Computed values

Crystal	Space group	Case	Functional	Remark	Result
4H-SiC	-	complex of a substitutional magnesium impurity at the silicon site and a substitutional vanadium impurity at the silicon site, 4H polytype, charge +1, spin 1, on the hexagonal site of Si and the quasi-cubic site of Si, about Cs symmetry, nucleus: Si with 4 C at 1.85 to 1.88 Å, 1.85 Å from the atom with the most spin, mean of 2 alike	HSE06 hybrid DFT	-	N↑ − N↓ in the atom's Voronoi cell 0.003 electrons; atomic s spin population ρs (PAW sphere) -0.003 electrons; p-orbital spin population in the atom's PAW sphere -0.004 electrons; Nd↑ − Nd↓ in the atom's PAW sphere 0.009 electrons
monoclinic HfO2	P21/c	La on Hf's site next to Sc on Hf's site, charge -1, spin 1/2, about C1 symmetry, nucleus: Sc with 7 O at 2.03 to 2.63 Å, part of the defect, 2.04 Å from the atom with the most spin	PBEsol on HSE06 geometries	this charge is never the stable one	N↑ − N↓ in the atom's Voronoi cell -0.008 electrons
Si	-	V_Si–Li_i complex, charge +1, spin 1, about C3v symmetry, nucleus: Si with 3 Si at 2.35 to 2.36 Å, 3.93 Å from the atom with the most spin	DD-PBE0 on HSE06 geometries	-	N↑ − N↓ in the atom's Voronoi cell -0.071 electrons
ordered Hf0.5Zr0.5O2	Pc	N_O–Si_Hf complex, polar orthorhombic phase, Hf and Zr in alternate (001) planes, charge +2, spin 1/2, on the O site with 2 Hf and 2 Zr at a mean 2.19 Å, about C1 symmetry, nucleus: Hf with 7 O at 2.09 to 2.24 Å, 3.5 Å from the atom with the most spin	r2SCAN on HSE06 geometries	-	N↑ − N↓ in the atom's Voronoi cell 0.002 electrons
rutile SnO2	P42/mnm	Ru_Sn defect, charge +1, spin 3/2, about D2h symmetry, nucleus: Sn with 6 O at 2.04 to 2.12 Å, 3.2 Å from the atom with the most spin, mean of 2 alike	HSE06 hybrid DFT	-	N↑ − N↓ in the atom's Voronoi cell 0.011 electrons; atomic s spin population ρs (PAW sphere) 0.009 electrons; p-orbital spin population in the atom's PAW sphere 0.007 electrons; Nd↑ − Nd↓ in the atom's PAW sphere 0.003 electrons; atomic f spin population ρf (PAW sphere) 0.001 electrons